Simulation summary

a 6-layer stack of WS2 in AbA BcB CaC AbA BcB AbA stacking, sites lettered from the bottom, anions in capitals / optB86b-vdW (remark: not checked against measurements) / average electrostatic potential at the atoms of layer 2 relative to those of layer 1 (layers numbered from the bottom) -49.6 mV / average electrostatic potential at the atoms of layer 3 relative to those of layer 2 (layers numbered from the bottom) -57.5 mV / average electrostatic potential at the atoms of layer 4 relative to those of layer 3 (layers numbered from the bottom) -57.7 mV / average electrostatic potential at the atoms of layer 5 relative to those of layer 4 (layers numbered from the bottom) -56.9 mV / average electrostatic potential at the atoms of layer 6 relative to those of layer 5 (layers numbered from the bottom) 48.8 mV
6-layer stack of BN in Ab Ca Ab Bc Ab Bc stacking, registry given bottom first, anions in caps / r²SCAN+rVV10 (remark: not checked against measurements) / average electrostatic potential at the atoms of layer 2 relative to those of layer 1 (layers numbered from the bottom) -90.5 mV / sheet density of electrons donated by layer 1 to layer 2 above 3.00 ×10¹² cm⁻² / average electrostatic potential at the atoms of layer 3 relative to those of layer 2 (layers numbered from the bottom) 123.3 mV / sheet density of electrons donated by layer 2 to layer 3 above -3.27 ×10¹² cm⁻² / average electrostatic potential at the atoms of layer 4 relative to those of layer 3 (layers numbered from the bottom) 120.9 mV / sheet density of electrons donated by layer 3 to layer 4 above -3.26 ×10¹² cm⁻²
3-layer stack of α-In2Se3-type In2S3 (fourfold side down) in AbBcA BaAcB AbBcA stacking, registry given bottom first, anions in caps / rev-vdW-DF2 with spin-orbit coupling (remark: not checked against measurements; rough, as the gap is nearly or fully closed) / average electrostatic potential at the atoms of layer 2 relative to those of layer 1 (layers numbered from the bottom) -742.9 mV / average electrostatic potential at the atoms of layer 3 relative to those of layer 2 (layers numbered from the bottom) -713.9 mV
3-layer stack of α-In2Se3-type Ga2Se3 (fourfold side down) in AbBcA BcCaB CaAbC stacking, registry given bottom first, anions in caps / r²SCAN+rVV10 (remark: not checked against measurements; rough, as the gap is nearly or fully closed) / average electrostatic potential at the atoms of layer 2 relative to those of layer 1 (layers numbered from the bottom) -748.1 mV / sheet density of electrons donated by layer 1 to layer 2 above -13.14 ×10¹² cm⁻² / average electrostatic potential at the atoms of layer 3 relative to those of layer 2 (layers numbered from the bottom) -716.2 mV / sheet density of electrons donated by layer 2 to layer 3 above -13.52 ×10¹² cm⁻²
a 4-layer stack of GaS in AbbA BccB CbbC BccB stacking, sites lettered from the bottom, anions in capitals / HSE06 on r²SCAN+rVV10 geometries (remark: not checked against measurements) / average electrostatic potential at the atoms of layer 2 relative to those of layer 1 (layers numbered from the bottom) 0.3 mV / average electrostatic potential at the atoms of layer 3 relative to those of layer 2 (layers numbered from the bottom) 0.1 mV / average electrostatic potential at the atoms of layer 4 relative to those of layer 3 (layers numbered from the bottom) -7.4 mV